Crystal & Space group & Functional & Result \\
\hline
C8H12Cl2O4 & P21/c & r2SCAN+rVV10 & formation energy per atom -0.44 eV atom⁻¹ \\
LaBN & Cmcm, orthorhombic & HSE & computed band gap 0.00 eV \\
TlGdS2 & R-3m & r2SCAN+rVV10 & bulk modulus B 51 GPa \\
CaGeTe$_{2}$ & P4/mmm, tetragonal & r2SCAN+rVV10 shifted to the HSE06 gap & ordinary refractive index at 589 nm 3.28; refractive index along the c axis at 589 nm 3.73 \\